Relaxed structures from a DFT study of the gas-phase ligand exchange WH2(O)Cl2 + BH3 → WH3(O)Cl + BH2Cl

They can include metastable forms and fragments. Learned potentials proposed many of the starting structures.

The reactants' complex (1 B, 2 Cl, 5 H, 1 O and 1 W atoms, singlet), relaxed in ωB97X-D3(BJ):
10
pbc="F F F"
W -0.416 0.224 0.627
Cl 0.112 2.482 0.531
Cl -2.544 0.957 1.188
H 0.2 -1.294 -0.277
H -1.542 -0.848 -0.042
O 0.028 -0.534 2.048
B 0.932 -0.45 -0.943
H 1.64 -1.019 -1.704
H 0.101 0.322 -1.444
H 1.488 0.161 0.016

An intermediate (1 B, 2 Cl, 5 H, 1 O and 1 W atoms, singlet), relaxed in ωB97X-D3(BJ):
10
pbc="F F F"
W 0.249 0.096 0.809
Cl 0.365 2.347 1.295
Cl -2.053 0.63 -0.333
H 1.827 0.242 1.372
H 1.505 -0.857 0.214
O -0.297 -0.892 2.037
B -0.674 -0.222 -1.272
H 0.269 0.582 -1.319
H -0.26 -1.176 -0.498
H -0.931 -0.75 -2.304
